First-principles data

detailed balance with unit sticking on RPBE//rev-vdW-DF2 predicts that Al(EtCp)Cl2 adsorbed on Al/Co-terminated CoAl(110) (remark: the same calculation in rev-vdW-DF2 missed its lab check on binding energies) has a common logarithm of the desorption rate coefficient k_des in s⁻¹ at 200 °C of 7.5, a common logarithm of the desorption rate coefficient k_des in s⁻¹ at 300 °C of 9.6 and a common logarithm of the desorption rate coefficient k_des in s⁻¹ at 400 °C of 11.0.